Compound, Space group, Case, Theory, Computed VBM–CBM gap [eV]
BrCl4Cs2OW, I4mm, -, AM05, 0.00
europium hydride bromide, P4/nmm, "(100) face, 4.1 Å thick film", HSE06, 2.27
perovskite zinc metagermanate, Pnma, -, LDA (VWN), 1.94
Ga4As2PBi, P-42m, -, HSEsol, 0.40
Ge2LaRh, Cmcm, "(001) face, 8.7 Å thick film", HISS, 0.00
InSb2Te4, R-3m, -, HSE06+D3(BJ), 0.00
Zr3SSe5, Cm, -, B3LYP, 1.52
AgCa2Y, P4mm, -, optB88-vdW, 0.00
ordered PbS0.25Te0.125Se0.625, I4/mmm, -, HSE06, 0.72
C3Si2Ti, Imm2, -, GW (G0W0 from r²SCAN), 1.61
CuPbY, P63mc, "(10-10) face, 7.9 Å thick film", HSE03, 0.00
CoCu2Ru, P4/mmm, "(110) face, 3.5 Å thick film", HSE06, 0.00